According to r²SCAN on HSE06 geometries, a complex of Na on the Zn site and Li on the Zn site in wurtzite zinc oxide (charge -1, spin 1/2, about C1 symmetry, nucleus: Na with 4 O at 2.15 to 2.28 Å, part of the defect, 2.28 Å from the atom with the most spin) has a quadrupole coupling eQVzz/h of ²³Na of 2.89 MHz and a net spin on the atom (in its Voronoi cell) of 0.006 electrons.